First-principles data

At the PET-MAD-S 1.6 (machine-learned potential) level, a SnGe$_3$(100) slab (C2) (16.7 Å thick hydrogen-passivated film) shows a surface formation energy with respect to the bulk and H$_2$ molecules of 0.467 J/m2. At the PBEsol level, Ga substituting for Au (14-fold site) in Mg4Au3Cu (R-3m) (1 in 12) shows a substitution energy of 0.92 eV. According to rev-vdW-DF2, the (100) surface of Rh2O3 (Pbcn) (14.5 Å film) has a conduction band minimum below the vacuum level of 4.48 eV. According to r²SCAN, BaAlAs2O8 (P-3m1) has an average volume per atom of 14.8 Å³/atom.